{"formula": "ordered Hf0.5Zr0.5O2", "sg": "P-1", "case": "substitutional C on the Hf site, an ordered alloy", "xc": "HSE06", "remark": "this charge state isn't settled", "shortest C–O bond length, q = 0 [Å]": 1.27, "carbon displacement from the lattice site in the 0 charge state [Å]": 1.31, "shortest C–O bond length, q = -1 [Å]": 1.36, "carbon displacement from the lattice site in the -1 charge state [Å]": 1.04, "shortest C–O bond length, q = -2 [Å]": 1.33, "carbon displacement from the lattice site in the -2 charge state [Å]": 0.90}
{"formula": "reaction 3 IrCl(CO)3(g) + 13/4 Si2H6(g) → Ir3Si5(s) + 3/2 SiCl2(g) + 9 CO(g) + 39/4 H2(g)", "xc": "optB88-vdW//rev-vdW-DF2", "remark": "this method missed its lab check, putting depositions too far uphill", "ZPE-uncorrected reaction energy (electronic energies only) [eV]": -0.05, "Gibbs free energy change at 200 °C for gaseous reactants and products each at 1 bar [eV]": -8.76, "Gibbs free energy change at 300 °C for gaseous reactants and products each at 1 bar [eV]": -10.38, "Gibbs free energy change at 400 °C for gaseous reactants and products each at 1 bar [eV]": -12.01}
{"formula": "clean TiN(100) surface", "case": "tricarbonyl(2,3-dimethylbutadiene)ruthenium adsorbed on a full inhibitor layer of pyridine (bound by pyridine → C5H4N* + ½ H2; 4.5 per nm²), 1.78 nm² cell, gas at 10 Pa", "xc": "transition-state theory on rev-vdW-DF2//r2SCAN+rVV10", "remark": "not checked against measurements; its electronic state is in doubt; with estimated vibrations", "log10 of the equilibrium fractional coverage by the intact molecule at 250 °C, ignoring reactions": -11.2}
{"formula": "the second transition state in the aqueous cleavage of the W-O bond of WO2(OH)-OWO2OH (a cluster model of WO3) by NH3", "case": "3 further explicit waters, etchant at 1 mol/L, a path on which the metal first binds the new group; at this point: W-O breaks", "xc": "B3LYP-D4/C-PCM", "d(W–O) for the bond to the leaving group [Å]": 3.284, "magnitude of the imaginary frequency ν‡ [cm⁻¹]": 46}
{"formula": "third transition state in the aqueous cleavage of the Si-Si bond of SiH2(OH)-Si(SiH3)3 (a cluster model of silicon) by OH⁻", "case": "3 further explicit waters, etchant at 1 mol/L, associative path; at this point: H transfer", "xc": "B3LYP-D4/C-PCM", "Si–Si distance to the leaving group [Å]": 4.007, "magnitude of the imaginary frequency ν‡ [cm⁻¹]": 1578}
{"formula": "MoO2Cl2 on Si-terminated tetragonal MoSi2(112)", "xc": "r2SCAN+rVV10//rev-vdW-DF2", "remark": "the same calculation in rev-vdW-DF2 missed its lab check; some starts fell apart, so it may be short-lived", "ΔE_ads (negative for stable adsorption) [eV]": -3.25, "energy of formation from Mo(s), HCl(g), H2O(g) and H2(g) [eV]": -3.57}
{"formula": "B2 RuAl", "sg": "Pm-3m", "case": "Sc on Al's site", "xc": "RPBE", "remark": "not checked against measurements", "relaxation volume ΔV_rel [Å^3]": 6.5, "slope of the defect formation energy versus biaxial strain in the (001) plane (tensile positive) [meV/%]": -83, "slope of defect formation energy vs. axial tensile strain, uniaxial stress in the [100] direction [meV/%]": -28}
{"formula": "Si0.5Ge0.5(100) surface with OH on the Si atom and H on the Ge atom of every dimer, on alternating sides of the dimer row", "case": "etch step (*Ge)(*GeH)(*Si)Si(OH) + H2O(g) → (*GeH)(*Si)Si(OH)2 + *GeH (H2O breaking the Si-Ge back bond), at the Si that starts bonded to O at 1.66, Si at 2.36, Ge at 2.39 and Ge at 2.47 Å, whose 2.39 Å bond breaks, 1.22 nm² cell", "xc": "transition-state theory on rev-vdW-DF2//r2SCAN+rVV10", "remark": "r2SCAN+rVV10 missed its lab check on barriers; one random arrangement of the alloy", "decadic logarithm of the barrier-crossing frequency per vacant site in s⁻¹ from the gas at 1 Torr and 25 °C": -13.0, "decadic logarithm of the barrier-crossing frequency per vacant site in s⁻¹ from the gas at 1 Torr and 250 °C": -6.9, "decadic logarithm of the barrier-crossing frequency per vacant site in s⁻¹ from the gas at 1 Torr and 600 °C": -3.6, "log base 10 of the per-second reaction rate constant of the adsorbed species at 25 °C": -12.2, "log base 10 of the per-second reaction rate constant of the adsorbed species at 250 °C": -1.9, "log base 10 of the per-second reaction rate constant of the adsorbed species at 600 °C": 3.6}
{"formula": "polar-oriented Al0.25Ga0.75N with Si3N4 overlayers", "case": "N atom (bonded to 1 H at 1.04 Å, 2 Si at 1.78 to 1.89 Å and 1 Ga at 2.19 Å; 3.2 Å from the defect's centre; 1.5 Å into the amorphous Si3N4 from the interface at the metal face (0001) of Al0.25Ga0.75N) at interstitial H (charge +1; 1.5 Å into the amorphous Si3N4 from the interface at the metal face (0001) of Al0.25Ga0.75N) in a stack", "xc": "HSE06", "remark": "one small model of the interface", "ground-state IAO charge of N [e]": -0.91}
{"formula": "bare Ru(0001)", "case": "C atom (bonded to 2 H, N and C; one of 2 alike) of intact adsorbed SiMe3(NEt2), coverage 0.99 per nm²", "xc": "r2SCAN on r2SCAN+rVV10 geometries", "ground-state QTAIM charge of C [e]": 0.35, "Q_Bader of C (final state, incl. core-hole charge) [e]": -0.77, "adsorbate Bader electron gain in the core-hole state (overstates charge transfer)": 0.47, "highest minus lowest initial-state C 1s core-level shift (CLS) among like atoms [eV]": 0.20}
{"formula": "clean (110) facet of Mo", "case": "reaction Mo(NtBu)2(NMe2)2 → Mo(NtBu)2(NMe2)* + NMe2* (Mo(NtBu)2(NMe2)2 = bis(tert-butylimido)bis(dimethylamido)molybdenum) at a full inhibitor layer of butanethiol (bound by BuSH → C4H9S* + ½ H2; 5.9 per nm²), less one molecule per cell,, 1.54 nm² cell, gas at 10 Pa", "xc": "transition-state theory on r2SCAN+rVV10", "remark": "not checked against measurements; a structure isn't fully relaxed; a surface atom is drawn up, over an unknown barrier; from a constrained structure, not a true saddle; its electronic state is in doubt; with estimated vibrations", "E_a(from adsorbed state, 250 °C) in the Arrhenius rate law [eV]": 5.78, "log10 of the attempt frequency for reaction from the adsorbed state in s⁻¹ at 250 °C": 8.5, "log k (base 10, k in s⁻¹) for the surface reaction from the adsorbed state at 250 °C": -47.2, "log10 of the reactive uptake coefficient at 250 °C": -61.1}
{"formula": "the aqueous cleavage of the Si-F bond of Si(SiH3)3-F (a cluster model of silicon after a halogen's etch) by NH3", "case": "3 further explicit waters, etchant at 1 mol/L, associative path", "xc": "ωB97M-V/SMD//B3LYP-D4", "remark": "this method missed its lab check", "reactant complex (RC) electronic energy relative to infinitely separated reactants [kJ mol⁻¹]": -36.3, "electronic energy of the first transition state (Si-N bond formation) relative to the separated reactants [kJ mol⁻¹]": -15.3, "adduct-intermediate electronic energy measured from the reactants at infinite separation [kJ mol⁻¹]": -44.2, "electronic energy of the second transition state (Si–F bond breaking) with respect to the isolated reactants [kJ mol⁻¹]": 4.8, "relative electronic energy of the product complex (separated reactants set to zero) [kJ mol⁻¹]": -5.0}